Computed values

With r²SCAN+SOC, we obtain for CuPd₈ (space group I4/mmm, No. 139) a density of electronic states g(E) within roughly 0.2 eV on either side of the Fermi level of 1.482 states/eV per atom.
Calculations on the (010) surface plane of Sn₂Al₂La₃ (space group Immm, No. 71) (6.8-Å-thick slab) with r2SCAN meta-GGA yield a density of electronic states g(E) within roughly 0.2 eV on either side of the Fermi level of 0.925 states/eV per atom.
Calculations on the (010) surface plane of CuPdLa₂ (space group Amm2, No. 38) (7.9-Å-thick slab) with GGA-PBEsol yield a density of electronic states g(E) within roughly 0.2 eV on either side of the Fermi level of 0.928 states/eV per atom.
Calculations on HfZrMoZn (space group P4mm) with WC yield a density of electronic states g(E) within roughly 0.2 eV on either side of the Fermi level of 0.886 states/eV per atom and an average Fermi velocity of 3.698 10⁵ m/s.
Calculations on the (100) surface plane of Pd₂CaSiP (space group I4mm, No. 107) (4.1-Å-thick slab) with HSE06 hybrid DFT yield a density of electronic states g(E) within roughly 0.2 eV on either side of the Fermi level of 0.382 states/eV per atom.
Calculations on the (10-10) surface of HfNiAuAl (space group P-3m1) (3.7 Å film) with TM yield a density of electronic states g(E) within roughly 0.2 eV on either side of the Fermi level of 0.810 states/eV per atom.
Calculations on the (100) surface of MnAg3Se4 (space group I-42m) (14.6 Å film) with r²SCAN+rVV10 yield a density of electronic states g(E) within roughly 0.2 eV on either side of the Fermi level of 0.450 states/eV per atom, a spin polarization near EF of 46.91 % and a highest spin moment of any atom of 3.537 μB.
With r2SCAN meta-GGA, we obtain for the (101̄0) surface plane of dimagnesium germanide (space group P6̄2m, No. 189) (12.3-Å-thick slab) a density of electronic states g(E) within roughly 0.2 eV on either side of the Fermi level of 0.218 states/eV per atom.
Calculations on the (112̄0) surface plane of Nb₂ZrHfN₄ (space group P3m1, No. 156) (4.6-Å-thick slab) with r2SCAN meta-GGA yield a density of electronic states g(E) within roughly 0.2 eV on either side of the Fermi level of 0.575 states/eV per atom.
With MS-B86bl, we obtain for HfTiMoCo (space group F-43m) a density of electronic states g(E) within roughly 0.2 eV on either side of the Fermi level of 0.705 states/eV per atom and an average Fermi velocity of 3.798 10⁵ m/s.
Calculations on the (001) surface plane of SnScY (space group P4/nmm, No. 129) (8.1-Å-thick slab) with BEEF-vdW yield a density of electronic states g(E) within roughly 0.2 eV on either side of the Fermi level of 0.522 states/eV per atom.
Calculations on Ir₃Ru (space group R3̄m, No. 166) with GGA-PBEsol yield a density of electronic states g(E) within roughly 0.2 eV on either side of the Fermi level of 0.901 states/eV per atom and an average Fermi velocity of 6.580 10⁵ m/s.
Calculations on the (001) surface of Ag2In (space group Cmcm) (9.6 Å film) with HSE06 hybrid DFT yield a density of electronic states g(E) within roughly 0.2 eV on either side of the Fermi level of 0.305 states/eV per atom.
With DFT-LDA, we obtain for the (11-20) surface of Zr4ZnGaC2 (space group P-6m2) (6.6 Å film) a density of electronic states g(E) within roughly 0.2 eV on either side of the Fermi level of 0.744 states/eV per atom.
With r²SCAN+D3(BJ)-ATM, we obtain for the (101) surface plane of Sn₅Mg₂ (space group P4/mbm, No. 127) (7.7-Å-thick slab) a density of electronic states g(E) within roughly 0.2 eV on either side of the Fermi level of 0.411 states/eV per atom.
With HSE06 hybrid DFT, we obtain for the (010) surface plane of Y₆PSe₃S₂ (space group C2/m, No. 12) (5.9-Å-thick slab) (remark: doubtful) a density of electronic states g(E) within roughly 0.2 eV on either side of the Fermi level of 0.395 states/eV per atom.